Y2BNBr2 [Cm], sheet, 2 layers by PBE+D3(BJ) -> cleavage energy 0.3 J/m²
HfZr2TiSO7 [C2] by DFT (PBEsol) -> volume 15 Å³ per atom
bcc Fe [Im-3m], (110) surface, 5.9 Å film by DFT (PBE) (remark: doubtful: it includes the strain energy of another functional's geometry) -> surface energy 2.5 J/m²; vs lab value: Fe (bcc, Im-3m): mean surface energy 2.1 J/m²
orthorhombic Co3Pd [No. 44], (1 0 0) slab, t_film = 3.9 Å by DFT-LDA (remark: doubtful: it includes the strain energy of another functional's geometry) -> surface energy 3.1 J/m²
rhombohedral In2SeTe [No. 160] by MACE-MPA-0+D3(BJ) (machine-learned potential) -> shear modulus (Hill average) 10.92 GPa, Young's modulus (Hill average) 27.93 GPa, elastic constant C11 49.68 GPa, elastic constant C12 17.65 GPa, elastic constant C13 9.43 GPa, elastic constant C33 27.58 GPa
Cd2ZnS2Se [Imm2], In substituting for Cd (next to 4 S), 25% In by LAK -> calculated widest gap near the Fermi level 1.235 eV, calculated gap between filled and empty levels 0.000 eV
orthorhombic GePt, (1 0 0) slab, t_film = 11.5 Å by DFT (PBE) (remark: doubtful: it includes the strain energy of another functional's geometry) -> surface energy 1.2 J/m²
tetragonal Ba2O6SnTi [No. 99] by DFT-LDA -> volume 13 Å³ per atom
B19 PtTi, (0 0 1) slab, t_film = 4.8 Å by DFT (PBE) -> density of states within about 0.2 eV of the Fermi level 0.865 states/eV per atom
NbWS2Se2 [P3m1], In substituting for Nb, 1 in 4 by PET-OMat-S (machine-learned potential) (remark: doubtful: it includes the strain energy of another functional's geometry) -> substitution energy 3.5 eV
orthorhombic AlBPSb [No. 25], neutral boron antisite on the phosphorus site, calculated in a cell of 32 atoms by DFT (PBE) (remark: doubtful: the result may have an error that comes from the set-up or the analysis) -> mean outward shift of the defect site's first shell of neighbours -0.208 Å
rhombohedral Cs2FH [No. 166], (11-20) slab, t_film = 6.6 Å by DFT (PBE) -> electron affinity 0.9 eV
stage-1 C6Li, (10-10) slab, t_film = 11.2 Å by DFT (PBE) -> work function 5.5 eV
CuCrBr4 [P2/m], Te substituting for Br (next to 1 Cr and 2 Cu), 1 in 16 by r2SCAN meta-GGA -> density of states within about 0.4 eV of the Fermi level 0.451 states/eV per atom, spin polarisation near the Fermi level 81.07 %, net spin moment of the cell 11 μB, largest spin moment on one atom 3.118 μB
monoclinic Ge2Si4Ta2Ti [No. 5] by SCAN -> density of states within about 0.4 eV of the Fermi level 0.272 states/eV per atom
hcp In, (0001) slab, t_film = 13.2 Å by DFT-LDA -> work function 4.1 eV; vs lab value: In (tetragonal, I4/mmm): work function 4.12 eV
pyrite-type O2Ru by AM05 -> calculated band gap 0.0 eV; vs lab value: O2Ru (phase not stated): band gap 0 eV (metallic, no gap)
Ag by DFT (PBEsol) -> mean Fermi velocity 13.91 10⁵ m/s
rhombohedral Mg3Se4Zn [No. 166], neutral magnesium antisite on the zinc site, calculated in a cell of 32 atoms by HSE06@PBE -> calculated widest gap near the Fermi level 1.762 eV, calculated gap between filled and empty levels 1.762 eV
SbPO4 [P21/m], sheet, 1 layer by PBE+D3(BJ) -> cleavage energy 0.5 J/m²
SbGaSe2Te [R3m] by revPBE+D3(BJ) (remark: doubtful: it includes the strain energy of another functional's geometry) -> formation energy -0.3 eV per atom
trigonal CrFeTe2 [No. 164], (10-10) slab, t_film = 10.4 Å by DFT (PBE) (remark: doubtful: it includes the strain energy of another functional's geometry) -> surface energy 0.6 J/m²
orthorhombic Co2Cu3 [No. 71], (0 0 1) slab, t_film = 6.1 Å by DFT (PBE) -> magnetic moment 0.7 μB per atom
tetragonal O8SiTiZr2 [No. 119] by DFT (PBE) -> formation energy -3.2 eV per atom
trigonal MoSeTe [No. 156], 2D sheet, 1-layer-thick film by rVV10 (remark: doubtful) -> ionization energy 5.6 eV
orthorhombic CGe3Si2 [No. 44] by GFN1-xTB (tight binding) -> density of states within about 0.4 eV of the Fermi level 0.057 states/eV per atom
trigonal As2Ga3Sb [No. 156], (11-20) slab, t_film = 8.4 Å by DFT (PBE) -> mean distance to the nearest neighbour 2.515 Å, distance between the film's outermost nuclei 7.276 Å, shortest distance between two atoms 2.470 Å
cubic O4Pd3Sr [No. 223], fluorine atom occupying an oxygen lattice site, 1 out of 16 by SevenNet-l3i5 (machine-learned potential) -> substitution energy -0.7 eV
AgCuPO4 [P21/c], neutral Cu vacancy, 28-atom cell by r2SCAN meta-GGA (remark: doubtful: the cells may be in different spin or electronic states, so their differences needn't come from the stated change) -> calculated widest gap near the Fermi level 1.571 eV
Sn2S3Se [C2/m], sheet, 1 layer by r2SCAN+D3(BJ) -> cleavage energy 0.3 J/m²
monoclinic SSe2Sn4Te [No. 6] by HSE06@PBE -> calculated smallest direct gap 1.127 eV
hexagonal Hf4Tl3 [No. 191] by SCAN (remark: doubtful: it includes the strain energy of another functional's geometry) -> formation energy 0.1 eV per atom